First-principles data

crystal; space group; method; remark; KNaTeBr6–KNaTeCl6 mixing energy (P312 endmembers as reference) [meV atom⁻¹]
KNaTeBr2Cl4; C2; DFT-HSE06; doubtful: it includes the strain energy of another functional's geometry; -0.209